Computed values

C on O's site next to interstitial Cu in monoclinic HfO2 (P21/c) (charge -1, on the O site with 4 Hf at 2.14 to 2.25 Å) was studied in r²SCAN, where its net Bader charge of one oxygen atom located 2.9 Å from the centre of the defect equals -1.31 e, its net Bader charge of one hafnium atom located 3.1 Å from the centre of the defect equals 2.53 e, its net Bader charge of one hafnium atom located 3.3 Å from the centre of the defect equals 2.63 e, its q_Bader(O) for one atom 3.4 Å from the defect center (lower of 2 distinct values at this distance) equals -1.35 e, its Bader charge of one O atom 3.4 Å from the defect center (higher value of the 2 types at that distance) equals -1.29 e and its net Bader charge of one hafnium atom located 3.6 Å from the centre of the defect equals 2.61 e.